[r²SCAN] Ca3Sn5 (space group Cmcm): bulk modulus = 40 GPa
[r²SCAN] orthorhombic ordered ZrSn0.5Si1.5 (space group C222_1): bulk modulus = 121 GPa
[r²SCAN] trigonal DyMn2O6 (space group P-31m): bulk modulus = 176 GPa
[r2SCAN+rVV10] monoclinic Sr3Ge2As4 (space group P2_1/c): bulk modulus = 49 GPa
[r2SCAN+rVV10] eulytine (Bi4Si3O12): bulk modulus = 73 GPa
[r2SCAN+U] tetragonal CrGeSbO6 (space group P4_2nm): bulk modulus = 233 GPa
[r²SCAN] MnPd7 (space group Fm-3m): bulk modulus = 175 GPa
[r²SCAN] monoclinic RuP (space group P2_1/c): bulk modulus = 221 GPa